First-principles data

| formula | symmetry | theory | mean density of states in a window of roughly ±0.2 eV centred on EF [states/eV per atom] |
|---|---|---|---|
| RuNi2Cu2 | R-3m | rMS-RPBEl | 0.800 |